First-principles data

Task: estimate the r2SCAN+rVV10 result for ordered GaP0.25As0.75 (Amm2) ((001)-plane biaxial strain: -3%).
Answer: hole eff. mass (directional harmonic avg.) 0.161 m₀, total energy per atom referenced to zero strain 17.38 meV/atom and average in-plane stress (tensile positive) -4.417 GPa

Q: What does PBE give for YScGaN3 (Cm)?
A: The hole eff. mass (directional harmonic avg.) is 0.365 m₀.

Q: What does PW91 give for TiSiO4 (F-43m) (remark: doubtful)?
A: The hole eff. mass (directional harmonic avg.) is 1.678 m₀.

Task: estimate the r2SCAN result for ordered Hf0.5Zr0.5O2 (Pmmn) ((001)-plane biaxial strain: -1.5%) (remark: doubtful).
Answer: hole eff. mass (directional harmonic avg.) 1.227 m₀

Task: estimate the PBE result for Sr2MgWO6 (I4/m) (-3% biaxial strain in the (001) plane, other dimensions held) (remark: doubtful).
Answer: hole eff. mass (directional harmonic avg.) 2.141 m₀

Task: estimate the LDA result for InGaAlP3 (Imm2).
Answer: hole eff. mass (directional harmonic avg.) 0.231 m₀

Task: estimate the revPBE+D3(BJ) result for Bi3InS3Se3 (R3m).
Answer: hole eff. mass (directional harmonic avg.) 0.582 m₀

Task: estimate the PBEsol result for In2GaAlO6 (Cm) (shear strain of +3.38% between the [100] and [010] directions) (remark: doubtful: the differences between the cells may be largely numerical noise or rounding).
Answer: hole eff. mass (directional harmonic avg.) 6.707 m₀

Task: estimate the LDA result for NaLi5As2 (P3m1).
Answer: hole eff. mass (directional harmonic avg.) 0.444 m₀, polycrystalline shear modulus in the Voigt-Reuss-Hill approximation 28.62 GPa, VRH Young's modulus 68.21 GPa, C11 88.65 GPa and C12 20.23 GPa

Q: What does PBE give for LaLuS3 (P3m1)?
A: The hole eff. mass (directional harmonic avg.) is 0.441 m₀.

Q: What does PBEsol give for SnGeSi2O8 (Imm2) (+2% (001) biaxial strain, out-of-plane dimension fixed)?
A: The hole eff. mass (directional harmonic avg.) is 1.398 m₀, the total energy per atom referenced to zero strain is 9.464 meV/atom and the average in-plane stress (tensile positive) is 8.181 GPa.

Task: estimate the BLYP result for ordered Hf0.75Zr0.25O2 (P-4m2) ((100)-plane biaxial strain: +0.8%) (remark: doubtful).
Answer: hole eff. mass (directional harmonic avg.) 1.216 m₀

Q: What does PBE give for AgBiO2 (C2/c)?
A: The hole eff. mass (directional harmonic avg.) is 0.606 m₀.

Q: What does RPBE give for MgZn6O7 (Cm) ((001)-plane biaxial strain: +1%)?
A: The hole eff. mass (directional harmonic avg.) is 0.612 m₀.

Task: estimate the PBEsol result for ZB gallium(III) arsenide (-3% (001) biaxial strain, out-of-plane dimension fixed).
Answer: hole eff. mass (directional harmonic avg.) 0.103 m₀, total energy per atom referenced to zero strain 21.61 meV/atom and average in-plane stress (tensile positive) -5.340 GPa
In the lab, unstrained GaAs (F-43m) shows a hole mass of 0.45 m_e (300 K).

Q: What does PBEsol give for LuScSi2O7 (C2) ((010)-plane biaxial strain: -1.6%)?
A: The hole eff. mass (directional harmonic avg.) is 2.829 m₀, the total energy per atom referenced to zero strain is 5.370 meV/atom and the average in-plane stress (tensile positive) is -4.312 GPa.

Task: estimate the PBEsol result for Ba2SrTi3O9 (P4mm) ((001)-plane biaxial strain: +1.2%).
Answer: hole eff. mass (directional harmonic avg.) 1.152 m₀, total energy per atom referenced to zero strain 3.281 meV/atom and average in-plane stress (tensile positive) 3.655 GPa

Q: What does r2SCAN give for YPaO4 (I4_1/amd) ((001)-plane biaxial strain: +4.5%)?
A: The hole eff. mass (directional harmonic avg.) is 1.123 m₀, the total energy per atom referenced to zero strain is 67.64 meV/atom and the average in-plane stress (tensile positive) is 17.55 GPa.

Task: estimate the r2SCAN result for a 2D form of GeSb2STe3 (uniaxial strain εyy = -1.5%, y in-plane and ⊥ shortest lattice vector) (remark: doubtful: the k-points may have missed a band edge, or a crossing of bands).
Answer: hole eff. mass (directional harmonic avg.) 0.211 m₀

Task: estimate the PBEsol result for CsCNS (Pnma) ((001)-plane biaxial strain: +1%) (remark: doubtful).
Answer: hole eff. mass (directional harmonic avg.) 4.989 m₀

Task: estimate the r2SCAN result for BaSrTiZrO6 (Pmmm) (remark: doubtful).
Answer: hole eff. mass (directional harmonic avg.) 1.353 m₀

Q: What does PBEsol+D3 give for In4Ga4SSe7 (P3m1) ((0001)-plane biaxial strain: +0.75%)?
A: The hole eff. mass (directional harmonic avg.) is 0.362 m₀.

Task: estimate the PW91 result for Mg2CdCaS4 (Cm).
Answer: hole eff. mass (directional harmonic avg.) 1.682 m₀

Task: estimate the PBEsol result for ScGa2AlS6 (R3).
Answer: hole eff. mass (directional harmonic avg.) 0.867 m₀, polycrystalline shear modulus in the Voigt-Reuss-Hill approximation 30.15 GPa, VRH Young's modulus 81.57 GPa, C11 146.3 GPa and C12 76.43 GPa

Task: estimate the PBE result for Sn3PtS7Se (R3m) (-0.5% [0001] uniaxial strain).
Answer: hole eff. mass (directional harmonic avg.) 0.844 m₀

Task: estimate the PBE+D3(BJ) result for WSeTe (P-6m2) ((0001)-plane biaxial strain: +1.5%) (remark: doubtful).
Answer: hole eff. mass (directional harmonic avg.) 0.574 m₀

Q: What does PBEsol give for cubic zinc(II) sulfide?
A: The hole eff. mass (directional harmonic avg.) is 0.355 m₀.
Experiment gives it a hole mass of 0.59 m_e (zincblende, 300 K).

Task: estimate the r2SCAN result for ordered Hf0.5Ti0.5O2 (C2/m) (remark: doubtful).
Answer: hole eff. mass (directional harmonic avg.) 1.998 m₀

Q: What does MS2 give for Rb2Y2S3O (Pm) (remark: doubtful)?
A: The hole eff. mass (directional harmonic avg.) is 0.733 m₀.

Task: estimate the PBEsol result for Zn2HfSnO6 (R3) ((11-20)-plane biaxial strain: -2.4%) (remark: doubtful).
Answer: hole eff. mass (directional harmonic avg.) 4.347 m₀

Q: What does PBE give for InGaScAlO6 (R3) (+1.5% uniaxial strain along [0001]) (remark: doubtful)?
A: The hole eff. mass (directional harmonic avg.) is 2.143 m₀.

Task: estimate the LAK result for BaPbZr2O6 (Pmm2) ((001)-plane biaxial strain: +2%) (remark: doubtful).
Answer: hole eff. mass (directional harmonic avg.) 1.734 m₀